PBEsol run on Pb4CaSe4S in I4/m finished: energy of formation = -0.8 eV/atom
HSE06 run on Au2AgSb2Sn in P-4m2 finished: volume = 24 Å³/atom
r2SCAN run on rocksalt zirconium nitride in Fm-3m, strained +2.25% in shear between [001] and [110] finished: lowest optical phonon at the zone centre (negative if imaginary) = 483.3 cm⁻¹
PET-MAD-S 1.6 (machine-learned potential) run on Li4Cs2AsSb in Pmm2 finished: energy of formation = -0.7 eV/atom
PET-OMat-S (machine-learned potential) run on cadmium cyanamide in R-3m, strained +3% in shear between [0001] and [11-20] finished: energy relative to the unstrained cell = 0.696 meV/atom, shear stress = 0.515 GPa
PET-MAD-S 1.6 (machine-learned potential) run on CuAuPt4 in P4/mmm (remark: without LO-TO splitting) finished: top optical phonon = 227 cm-1
HSEsol run on Al3InN4 in P3m1, ε_biax = +0.8% in the (0001) plane finished: computed band gap = 2.6 eV
HSE06 run on PtRh3Mo4 in Fmm2 (remark: doubtful: it includes the strain energy of another functional's geometry) finished: energy of formation = -0.3 eV/atom
HSE03 run on ZrNb2C2 in R-3m, on the lattice of TaNb2C2 finished: computed band gap = 0.0 eV
PBEsol run on SrCuGa2Sn in Imm2 finished: volume = 21 Å³/atom
r2SCAN run on Si5GeSn4 in R3m, at 2 gigapascals finished: volume = 25 Å³/atom
HSE06+BSE run on barium metavanadate in C2/m finished: binding energy of the lowest direct exciton = 1.989 eV, energy of the lowest bright exciton = 3.297 eV